First-principles data

Formula & Method & log₁₀(n/cm⁻³) & Common logarithm of the number of immobile negative charges per cubic centimetre & Donor supersaturation [eV] \\
\hline
AlGaN with 88% Al content doped with 10^17.7 cm⁻³ of silicon and grown at 1300 °C under Δμ(N) = −1 eV & VASP (PBEsol, Makov-Payne) & 17.49 & 16.7 & -0.826 \\